DFT results

With DFT-LDA, we obtain for KAg₂Au₃ (Cmmm) a G of 37 GPa and an elastic modulus (E) of 98 GPa. With r2SCAN meta-GGA, we obtain for Na6MgCd8Al8P16 (P1) a G of 29 GPa and an elastic modulus (E) of 72 GPa. With r2SCAN+D4, we obtain for AcTe₃ (Cmcm) a G of 22 GPa and an elastic modulus (E) of 56 GPa. With r2SCAN meta-GGA, we obtain for Y₂BiInS₆ (Ibca) a G of 23 GPa and an elastic modulus (E) of 63 GPa. With r2SCAN+rVV10, we obtain for Cs2HgO2 (I4/mmm) a G of 10 GPa and an elastic modulus (E) of 27 GPa. With r2SCAN meta-GGA, we obtain for CuP₁₅ (P-1) a G of 15 GPa and an elastic modulus (E) of 37 GPa. With r2SCAN+U, we obtain for Ca₁₄Ti₁₃H₂O₃₉ (Pm) a G of 85 GPa and an elastic modulus (E) of 216 GPa. With r2SCAN meta-GGA, we obtain for RbBa₂Pt₈ (Cm) a G of 52 GPa and an elastic modulus (E) of 136 GPa.